Calculated properties

When NbRu₃ [I4/mmm, tetragonal] (-2.4% uniaxial strain along [001]) is calculated with MS1, the density of states within about 0.2 eV of the Fermi energy is 1.035 states/eV per atom, the average electron speed at the Fermi level is 4.549 10⁵ m/s, the elastic strain energy is 7.422 meV/atom and the uniaxial stress (tension positive) is -6.300 GPa.

We ran OFR2 on ScTe3 [Cmcm] and found that its density of states within about 0.2 eV of the Fermi energy is 0.288 states/eV per atom.

We ran rVV10 on VHfCN [R3m, rhombohedral] and found that its density of states within about 0.2 eV of the Fermi energy is 0.464 states/eV per atom and its average electron speed at the Fermi level is 3.880 10⁵ m/s.

We ran LDA on Y₂Al₃Si₂ [C2/m, monoclinic] (-3.6% biaxial strain in the (100) plane, other dimensions held) and found that its density of states within about 0.2 eV of the Fermi energy is 0.294 states/eV per atom.

When Ta₅WRu₄ [P4/mmm, tetragonal] is calculated with r2SCAN, the density of states within about 0.2 eV of the Fermi energy is 0.953 states/eV per atom.

When MgRh₄CoGa₂ [P4/mmm, tetragonal] (+2.4% shear strain between [001] and [110]) is calculated with HISS, the density of states within about 0.2 eV of the Fermi energy is 0.241 states/eV per atom, the spin polarization around the Fermi energy is -1.42 % and the largest on-site spin moment is 2.532 μ_B.

When A15 Mo₃Si [Pm3̄n, cubic] (-4.5% uniaxial strain along [001]) is calculated with optB88-vdW (remark: doubtful), the density of states within about 0.2 eV of the Fermi energy is 0.507 states/eV per atom.

When CrNi₆As [P4/mmm, tetragonal] is calculated with PBEsol, the density of states within about 0.2 eV of the Fermi energy is 1.054 states/eV per atom, the spin polarization around the Fermi energy is 43.01 % and the largest on-site spin moment is 1.894 μ_B.

When NbV₄Rh₅ [P4/mmm, tetragonal] (+2.4% uniaxial strain along [100]) is calculated with AM05, the density of states within about 0.2 eV of the Fermi energy is 1.137 states/eV per atom.

When TiCr₂S₆ [C2/m, monoclinic] (+0.75% uniaxial strain along [010]) is calculated with rVV10, the density of states within about 0.2 eV of the Fermi energy is 0.474 states/eV per atom, the spin polarization around the Fermi energy is 66.64 %, the largest on-site spin moment is 2.273 μ_B, the elastic strain energy is 0.315 meV/atom and the uniaxial stress (tension positive) is 0.818 GPa.

When Ru₃Si₂B₂ [Cmmm, orthorhombic] is calculated with TM, the density of states within about 0.2 eV of the Fermi energy is 0.431 states/eV per atom.

We ran PBEsol on AlWTiHf2N5 [Imm2] and found that its density of states within about 0.2 eV of the Fermi energy is 0.387 states/eV per atom.